GFN1-xTB (tight binding) predicts that antimony at the selenium position (site 6 of 6) in SnPt3S2Se6 [P3m1, no. 156] (site fraction 1/24) has a DOS within ~0.4 eV of E_F of 0.274 states/eV per atom. PBE+D3(BJ) predicts that Sb4Se3Te3 [P1, no. 1] has a computed HOMO-LUMO gap of 0.000 eV. r²SCAN gives Ba3NP [Pm-3m, no. 221] an a of 5.377 angstrom, a ρ_calc of 4.881 g cm⁻³, a mean nearest-neighbor separation of 2.911 angstrom and an avg. distance from P to its 12 NNs of 3.802 angstrom. GGA-PBEsol predicts that the neutral hydrogen interstitial in anti-ThCr2Si2-type La2BiO2 (cell size N_atoms = 25) has a largest host-atom relaxation distance of 0.262 angstrom. vdW-DF2 gives Hf3ReS8 [P-6m2] (remark: doubtful) a DOS within ~0.4 eV of E_F of 0.275 states/eV per atom. GGA-PBE gives boron at the silicon position (site 1 of 5) in SnSi5 [P3m1, no. 156] (site fraction 1/20) a computed HOMO-LUMO gap of 0.000 eV. GGA-PBEsol gives RbAgB2F8 [Amm2, no. 38] an electron effective mass m* of 0.89 m_0. rSCAN gives magnesium at the aluminum position in Ga3AlN4 [P3m1, no. 156] (site fraction 1/4) (remark: doubtful: it includes the strain energy of another functional's geometry) a substitutional energy of 3.26 eV.